Simulation summary

Se4 Sn1 Te1 Tl2 (space group I4/mcm), gap: HSE06, wavelength: 589, thickness: 500
functional: r2SCAN with spin-orbit coupling, by independent particles and with the shift to HSE06's gap, at long wavelengths
long-wave refractive index by independent particles with spin-orbit coupling: 3.57
long-wave birefringence by independent particles with spin-orbit coupling: 0.539